Crystal & Symmetry & System & Functional & Remark & Result \\
\hline
amorphous InGaZnO4 of low density (4.75 g/cm³) & - & O atom (of a hydroxyl; neighbours Ga at 1.89 Å (which has 4 O), In at 2.17 Å (5 O); H at 0.977 Å; 0.98 Å from the defect) at interstitial H (charge +1; as a hydroxyl; nearest metals Ga at 2.5 Å, Ga at 2.7 Å, In at 2.8 Å, Ga at 3.3 Å and Ga at 3.9 Å) & LAK ΔSCF on r2SCAN geometries & a learned potential made the glass; includes a lasting rearrangement of the glass; without the cell's charged background, about 0.2 eV higher per unit of positive charge & core-level O 1s binding-energy shift (relative to its element's mean in the defect-free film) 1.54 eV \\
InP(001)-2×2:H & - & reaction In(CH3)3(g) + H* → In(CH3)2* + CH4(g) (exchange with a surface group; the molecule's C atom bonds to the surface group's H atom, and the rest of the molecule stays on the surface) at a surface P atom, one H adsorbed on each dimer, 1.39 nm² slab cell & HSE06-D3(BJ)//r2SCAN+rVV10 & not checked against measurements; includes a rearrangement after desorption & desorption energy of the gaseous product -0.41 eV \\
monoclinic zirconium oxide & - & N_O defect, charge +2, spin 1/2, on the O site with 3 Zr at a mean 2.09 Å, about C1 symmetry, nucleus: Zr with 6 O at 2.06 to 2.27 Å and 1 N at 2.26 Å, 2.26 Å from the atom with the most spin & r2SCAN on HSE06 geometries & the isotropic part lacks core polarization; in a test radical the isotropic part was over 25% off the all-electron value & axial ⁹¹Zr hyperfine coupling b (A∥ = a + 2b) 0.71 MHz \\
gas-phase dissociative electron attachment e⁻ + SnMe2(OH) → SnMe2⁻ + OH & - & - & ωB97M-V//ωB97X-D3(BJ) & not checked against measurements & thermochemical threshold energy at 0 K 2.10 eV \\
an O vacancy near the interface of SiO2 on 4H-SiC(11-20) & - & 2.2 Å into the amorphous SiO2 from interface 2, at a site bonded to 2 Si & hybrid DFT (HSE06) & one site in one model & net spin moment (charge state 0) 0.00 μB; shortest distance across the vacancy, Si-Si (charge state 0) 2.52 Å \\
β-Si3N4(0001) surface bearing 6.0 OH and 6.0 NH per nm², with adsorbed RuO4 & - & 0.67 intact molecules per nm² & rev-vdW-DF2//r2SCAN+rVV10 & not checked against measurements; the surface is metastable, as it has a lower form & adsorption energy (negative if bound) -0.33 eV \\
ionizing electron–GeCl2(PH3) collision producing GeCl2 + PH3⁺ + 2e in the gas phase & - & - & r2SCAN-D4//ωB97X-D3(BJ) & not checked against measurements & thermochemical threshold energy at 0 K 10.13 eV \\
Ir(CO)(a) → Ir(a) + CO(a) on the (111) face of iridium & - & - & harmonic transition-state theory on r2SCAN+rVV10//rev-vdW-DF2 & the same calculation in rev-vdW-DF2 missed its lab check on barriers & log10 of the forward rate constant in s⁻¹ (200 °C) 7.6; log10 of the forward rate constant in s⁻¹ (300 °C) 8.5; log10 of the forward rate constant in s⁻¹ (400 °C) 9.0; log10 of the backward rate constant in s⁻¹ (300 °C, per site at unit coverages) 9.5 \\
amorphous SiO2 with 4.1 OH per nm² & - & reaction O-H* + LaCp3 → O-La(C5H5)2* + CpH (LaCp3 = tris(cyclopentadienyl)lanthanum), 1.45 nm² cell & ωB97M-V//r2SCAN+rVV10 & not checked against measurements; one patch of a glass that a learned potential made; the slab has a lower form & reaction energy (from the separated reactants to the adsorbed products) -1.72 eV; reaction energy (from the separated reactants to the separated products) -1.01 eV; desorption energy of the gaseous product 0.71 eV \\
Al substituting for Cu at the coincidence interface of Al-terminated θ-CuAl2(001) with TiN(001) & - & Γ = 1/0.72 nm⁻² (antisite atoms), 1:4 surface-cell registry, azimuthal rotation 0°, TiN strained 0.3% and 0.3% & RPBE & not checked against measurements; an idealized interface, with no sites tried inside the TiN & segregation energy from a substitutional site in bulk CuAl2 (negative if bound) (most stable site) 0.29 eV \\
the gas-phase dissociative ionization e⁻ + PdOF → PdF + O⁺ + 2 e⁻ & - & - & CCSD(T)//ωB97X-D3(BJ) & not checked against measurements & thermochemical threshold energy at 0 K 16.39 eV \\
the reaction AlH2(iPr-amd)* → AlH(iPr-amd)* + H* on Al/Co-terminated CoAl(110) & - & iPr-amd: N,N'-diisopropylacetamidinate & harmonic transition-state theory on r2SCAN+rVV10//rev-vdW-DF2 & the same calculation in rev-vdW-DF2 missed its lab check on barriers; the slab's lower magnetic state isn't used & log10 of the backward rate constant in s⁻¹ (300 °C, per site at unit coverages) 12.4; log10 of the reaction probability per collision from the gas (300 °C) 0.0 \\
Ru at the Σ5 (210)[001] symmetric tilt grain boundary in fcc Rh & - & substituting for Rh 1.2 Å from the boundary plane, one solute atom per 0.81 nm² & DFT (r2SCAN) & this method missed its lab check & segregation energy from a substitutional site in bulk Rh (negative if bound) -0.05 eV \\
gas-phase dissociative electron attachment e⁻ + Al(OMe) → Al⁻ + OCH3 & - & - & PBE0-D3(BJ)//ωB97X-D3(BJ) & not checked against measurements & thermochemical threshold energy at 0 K 4.28 eV \\
scission of surface-bound Mo(PF3)4 into surface-bound Mo(PF3)3 and PF3 on Mo(110) & - & - & rev-vdW-DF2 & this method missed its lab check; an earlier saddle may be higher & activation barrier from the adsorbed reactant 0.36 eV \\
an N dangling bond (backed by three Ga) near the interface of HfO2 on GaN(0001) & - & 1.3 Å into the GaN from interface 2, the N face, (000-1), of GaN against HfO2 & HISS & one site in one model; shallow levels aren't counted; the defect moves or rebonds away from this site & stable charge with the Fermi level at the VBM of GaN 1 e; stable charge with the Fermi level at the CBM of GaN -1 e \\
gaseous InMe2(OAc) & - & - & PBE0-D3(BJ) & - & dipole moment 0.51 D; HOMO energy -7.59 eV; calculated HOMO-LUMO gap 7.10 eV; zero-point energy 321.0 kJ/mol; standard entropy at 298 K 452 J/(mol K); harmonic wavenumber of the strongest infrared band 1514 cm-1 \\
gaseous SiH3⁻ & - & singlet, anion of: silyl radical & ωB97X-D3(BJ) & - & Si-H distance (center to ligand) 1.540 Å; H-Si-H angle 95 degrees \\
bare TiN(100) & - & MoO2Br2 adsorbed on a full inhibitor layer of aniline (bound by aniline → C6H6N* + ½ H2; 4.5 per nm²), less one molecule per cell,, 1.78 nm² cell & transition-state theory on optB88-vdW//r2SCAN+rVV10 & not checked against measurements; with estimated vibrations & Arrhenius activation energy of molecular desorption (400 °C) 3.60 eV; log10 of the rate constant of molecular desorption in s⁻¹ (250 °C) -15.6; log10 of the rate constant of molecular desorption in s⁻¹ (400 °C) -7.9; log10 of the rate constant of molecular desorption in s⁻¹ (550 °C) -3.0 \\
CF4 on hydroxylated hexagonal La2O3(0001) at 10.0 OH nm⁻² & - & 0.83 intact molecules per nm² & ωB97M-V//r2SCAN+rVV10 & not checked against measurements; one of several forms of this termination; the surface is metastable, as it has a lower form & adsorption energy (negative if bound) -0.27 eV \\
Ru(0001) fully covered with fcc-site H & - & surface Ru atom (bonded to 3 H and 9 Ru, and to Al of the adsorbate; 0.1 Å above the adsorbate-free surface's top heavy atom) beside intact adsorbed AlCl3, coverage 0.99 × 10¹⁴ cm⁻² & PBEsol ΔSCF on r2SCAN+rVV10 geometries & its lab check passed, but had no case like this & core-level Ru 3d5/2 binding energy (from the Fermi level, calibrated to one measured line) 279.74 eV; core-level Ru 3d5/2 binding-energy shift (relative to the substrate's own line) -0.26 eV \\
wurtzite-structure AlN with 16.7% of its cation sites occupied by Sc & - & (0001) thin film under 0% biaxial strain, one quasirandom Al40Sc8N48 supercell, monodomain state & r2SCAN+rVV10 & not checked against measurements & elastic constant C11 353 GPa; elastic constant C12 147 GPa; elastic constant C13 125 GPa; elastic constant C33 285 GPa; elastic constant C44 110 GPa \\
neutral I atom interacting with a neutral Tl atom in vacuum & - & lowest-energy state found, zero impact parameter, as a function of c.m. collision energy & scalar-relativistic ωB97M-V & not checked against measurements; lacks spin-orbit coupling, which matters here & distance of closest approach (at 1 eV) 2.109 Å; distance of closest approach (at 3 eV) 2.022 Å; distance of closest approach (at 10 eV) 1.837 Å; distance of closest approach (at 30 eV) 1.596 Å; distance of closest approach (at 100 eV) 1.304 Å \\
Cu & Fm-3m & Mn-H pair (Mn on Cu's site and interstitial H), 108-site supercell, 4.01 Å apart, sharing 1 host neighbour, H beside 6 Cu & PBEsol on rescaled r2SCAN geometries & not checked against measurements & binding energy (positive if they attract) 0.016 eV \\
MoO(OH)* dissociation to MoO2* and H* on the Mo/N termination of β-Mo2N(001) & - & - & harmonic transition-state theory on RPBE//rev-vdW-DF2 & - & log10 of the forward rate constant in s⁻¹ (200 °C) 3.6; log10 of the forward rate constant in s⁻¹ (300 °C) 5.1; log10 of the forward rate constant in s⁻¹ (400 °C) 6.2; log10 of the backward rate constant in s⁻¹ (300 °C, per site at unit coverages) -0.3 \\
encounter complex of MoCl5 and (CH3)2NNH2 in the gas-phase protolysis yielding Mo(CH3N(CH3)NH)Cl4 and HCl & - & spin-1/2 state & ωB97X-D3(BJ) & - & Mo-Cl distance (bond that the reaction breaks) 2.32 Å; Mo-Cl Mayer bond order (bond that the reaction breaks) 1.02; H-N distance (bond that the reaction breaks) 1.02 Å; H-N Mayer bond order (bond that the reaction breaks) 0.91; Mo-N distance (bond that the reaction forms) 2.14 Å; Mo-N Mayer bond order (bond that the reaction forms) 1.04 \\
dissociation of SiCl3N(C(CH3)(NCH3))(CH3)* into SiCl2N(C(CH3)(NCH3))(CH3)* and Cl* on Ru/Si-terminated RuSi(110) (CsCl structure) & - & - & harmonic transition-state theory on r2SCAN+rVV10//rev-vdW-DF2 & the same calculation in rev-vdW-DF2 missed its lab check on barriers & log10 of the backward rate constant in s⁻¹ (300 °C, per site at unit coverages) -5.7; log10 of the reaction probability per collision from the gas (300 °C) -7.6 \\
4H-SiC & P63mc & interstitial W & hybrid DFT (HSE06) & a lower state may be missing; a charge may not be stable; this method missed its lab check & highest stable charge 4 e \\
In-Ga-Zn oxide (amorphous, 1:4:1 metal atomic ratio) & - & Ga atom (bonded to 5 O; 3.21 Å from the defect) at an O vacancy holding one H (charge +1; as H on metal; the missing O was bonded to 3 Ga; nearest metals Ga at 1.8 Å, Ga at 2.3 Å, Ga at 2.8 Å, Ga at 3.0 Å and Ga at 3.1 Å) & DFT (r2SCAN) & not checked against measurements; a learned potential made the glass; without the cell's charged background, about 0.2 eV higher per unit of positive charge; with the core hole its sign may differ & initial-state Ga 1s binding-energy shift (relative to its element's mean in the defect-free film) 0.09 eV; initial-state Ga 1s binding-energy shift (relative to the same atom without the defect) 0.00 eV \\
wurtzite aluminium nitride & - & Sn_Al defect, spin magnetic moments of 0 and 1 μB in charge states +1 and 0, respectively & HISS + one-dimensional multiphonon theory with HSE06 coupling & one charge is never the lowest (negative U); from an extrapolated curve; near or past the s-wave limit, so it only shows fast capture; such values missed their lab check badly, and real capture can be far faster & direct multiphonon capture cross-section at 300 K (electron capture at charge +1) 3.3e-12 cm² \\
amorphous Ga-Zn oxide (Ga:Zn = 1:1) & - & O atom (bonded to 2 Ga and 1 Zn; 3.11 Å from the defect) at interstitial H (charge +1; as a hydroxyl; nearest metals Ga at 2.3 Å, Zn at 2.3 Å, Ga at 2.4 Å, Ga at 2.6 Å and Zn at 2.8 Å) & LAK on r2SCAN geometries & such values missed their lab check; a learned potential made the glass & quadrupole coupling C_Q of ¹⁷O 4.26 MHz \\
a-SiO2 (1 OH : 6 Si) with a single Ru interstitial & - & defect charge 0, ensemble average over cells & DFT (r2SCAN) & not checked against measurements; the glass is a bond-switching model; a lower path may be missing & barrier to migrate 10 Å from its lowest site 2.08 eV \\